Compound; Space group; Theory; Energy below which phonons contribute half of the electrical resistivity at 77 K [meV]
ε-HfH2; -; r2SCAN meta-GGA; 10
Pd3Se2; #155; r2SCAN meta-GGA; 13